Computed values

HSE03 predicts that KAlF2Cl2 [P4/mmm, No. 123] (remark: without LO-TO splitting) has a top optical phonon of 524 cm-1.
hybrid DFT (HSE06) gives Mg2AuZn3 [R-3m] an energy of formation of -0.29 eV/atom.